* solid Cr(C6H6FN)(CO)3 (C6H6FN has SMILES Nc1ccc(F)cc1), orthorhombic molecular crystal, Pnma (No. 62), Z = 4: rev-vdW-DF2 (remark: this method missed its lab check on differences between like compounds; this functional's sublimation energies depend on the pseudopotentials) ΔE_sub (static, no vibrations) 126.0 kJ mol⁻¹, enthalpy of sublimation at 298 K 119.4 kJ mol⁻¹, intermolecular cohesive energy (molecules fixed in their crystal conformation) 134.5 kJ mol⁻¹, negative of the monomer deformation energy in the crystal (−E_def) -8.5 kJ mol⁻¹
* solid C12H28GeN2O2Se (SMILES CC1(C)C[N+](C)(C)[Ge-]2([Se-])([O]1)[O]C(C)(C)C[N+]2(C)C), molecular crystal, space group P21/c, 4 formula units per primitive cell: rev-vdW-DF2 (remark: this method missed its lab check on differences between like compounds; this functional's sublimation energies depend on the pseudopotentials) ΔE_sub (static, no vibrations) 121.0 kJ mol⁻¹, approximate solid-to-gas enthalpy change at 298 K (static energy change − 2RT) 116.1 kJ mol⁻¹, intermolecular cohesive energy (molecules fixed in their crystal conformation) 124.3 kJ mol⁻¹, negative of the monomer deformation energy in the crystal (−E_def) -3.3 kJ mol⁻¹